{"compound": "rutile CrO2", "space_group": "P42/mnm", "measured": "density = 4.89 g/cm³ (rutile, X-ray density)", "method": "r2SCAN+U", "density [g/cm³]": 4.90, "ΔE vs. competing phases [meV atom⁻¹]": -36, "D(EF) [per eV per atom]": 0.14}
{"compound": "TlLaO2", "space_group": "#164", "method": "r²SCAN", "density [g/cm³]": 7.91, "ΔE vs. competing phases [meV atom⁻¹]": 13, "cohesive energy per atom [eV/atom]": 5.46}
{"compound": "Pt4H", "space_group": "#221", "method": "r2SCAN+rVV10", "density [g/cm³]": 20.45, "cohesive energy per atom [eV/atom]": 5.22, "D(EF) [per eV per atom]": 1.165}
{"compound": "Mg2Rh", "space_group": "#139", "method": "r²SCAN", "density [g/cm³]": 4.99, "ΔE vs. competing phases [meV atom⁻¹]": -27, "cohesive energy per atom [eV/atom]": 3.38, "D(EF) [per eV per atom]": 0.30}
{"compound": "RaPdTl", "space_group": "C2/m", "method": "r²SCAN", "density [g/cm³]": 9.68, "ΔE vs. competing phases [meV atom⁻¹]": -7, "cohesive energy per atom [eV/atom]": 3.02, "D(EF) [per eV per atom]": 0.60}
{"compound": "Nb2CSe2", "space_group": "#166", "method": "r2SCAN+rVV10", "density [g/cm³]": 6.75, "cohesive energy per atom [eV/atom]": 6.25, "D(EF) [per eV per atom]": 0.20}
{"compound": "perovskite BaZrS3", "space_group": "#62", "method": "r2SCAN+rVV10", "density [g/cm³]": 4.34, "ΔE vs. competing phases [meV atom⁻¹]": -32, "cohesive energy per atom [eV/atom]": 5.65}
{"compound": "AcGaO3", "space_group": "#167", "system": "no spin", "method": "r²SCAN", "density [g/cm³]": 9.30, "cohesive energy per atom [eV/atom]": 5.94}
{"compound": "ErIr2Si2", "space_group": "I4/mmm", "method": "r²SCAN", "density [g/cm³]": 12.50, "ΔE vs. competing phases [meV atom⁻¹]": -86, "D(EF) [per eV per atom]": 0.35}
{"compound": "Pa2Ni6Ru2P", "space_group": "#38", "method": "r²SCAN", "density [g/cm³]": 11.17, "ΔE vs. competing phases [meV atom⁻¹]": 33, "cohesive energy per atom [eV/atom]": 5.67, "D(EF) [per eV per atom]": 0.63}
{"compound": "PtGa3", "space_group": "#63", "method": "r²SCAN", "density [g/cm³]": 10.07, "ΔE vs. competing phases [meV atom⁻¹]": 26, "cohesive energy per atom [eV/atom]": 4.00, "D(EF) [per eV per atom]": 0.24}
{"compound": "Li2PdO3", "space_group": "#12", "method": "r2SCAN+rVV10", "density [g/cm³]": 5.24, "ΔE vs. competing phases [meV atom⁻¹]": -90, "cohesive energy per atom [eV/atom]": 4.19}
{"compound": "LaScSi", "space_group": "#139", "method": "r²SCAN", "density [g/cm³]": 4.56, "ΔE vs. competing phases [meV atom⁻¹]": -27, "cohesive energy per atom [eV/atom]": 4.91, "D(EF) [per eV per atom]": 0.55}
{"compound": "HgPtV2O8", "space_group": "#12", "method": "r²SCAN", "density [g/cm³]": 6.32, "ΔE vs. competing phases [meV atom⁻¹]": 8, "cohesive energy per atom [eV/atom]": 4.87}
{"compound": "Pt3CuB", "space_group": "Pm-3m", "method": "r²SCAN", "density [g/cm³]": 15.66, "ΔE vs. competing phases [meV atom⁻¹]": 185, "cohesive energy per atom [eV/atom]": 5.49, "D(EF) [per eV per atom]": 0.09}
{"compound": "Pa2O5", "space_group": "#15", "measured": "Pa2O5 (cubic fluorite-related, Fm-3m): density = 11.14 g/cm³", "method": "PBE", "density [g/cm³]": 8.00, "ΔE vs. competing phases [meV atom⁻¹]": 63, "cohesive energy per atom [eV/atom]": 7.72}
{"compound": "Ac2TeO6", "space_group": "P321", "method": "r²SCAN", "density [g/cm³]": 7.97, "ΔE vs. competing phases [meV atom⁻¹]": 23, "cohesive energy per atom [eV/atom]": 5.64}
{"compound": "Th3Ga2", "space_group": "P4/mbm", "method": "PBE", "density [g/cm³]": 10.25, "ΔE vs. competing phases [meV atom⁻¹]": 23, "cohesive energy per atom [eV/atom]": 5.23, "D(EF) [per eV per atom]": 1.46}
{"compound": "LaTh2Se4", "space_group": "#65", "method": "r²SCAN", "density [g/cm³]": 7.37, "ΔE vs. competing phases [meV atom⁻¹]": 75, "cohesive energy per atom [eV/atom]": 5.67, "D(EF) [per eV per atom]": 0.52}
{"compound": "wolframite-type ScTaO4", "space_group": "P2/c", "method": "r²SCAN", "density [g/cm³]": 6.89, "ΔE vs. competing phases [meV atom⁻¹]": -72, "cohesive energy per atom [eV/atom]": 7.35}
{"compound": "LaTi3SnBi3", "space_group": "#69", "method": "r²SCAN", "density [g/cm³]": 8.76, "ΔE vs. competing phases [meV atom⁻¹]": 5, "cohesive energy per atom [eV/atom]": 4.07, "D(EF) [per eV per atom]": 0.60}
{"compound": "V3B5As", "space_group": "#164", "method": "r²SCAN", "density [g/cm³]": 5.33, "cohesive energy per atom [eV/atom]": 6.00, "D(EF) [per eV per atom]": 0.444}
{"compound": "CaRuSi", "space_group": "P4/nmm", "method": "r²SCAN", "density [g/cm³]": 4.68, "ΔE vs. competing phases [meV atom⁻¹]": -66, "D(EF) [per eV per atom]": 0.32}
{"compound": "GdCu", "space_group": "#221", "method": "r²SCAN", "density [g/cm³]": 8.63, "ΔE vs. competing phases [meV atom⁻¹]": 13, "cohesive energy per atom [eV/atom]": 4.12, "D(EF) [per eV per atom]": 0.51}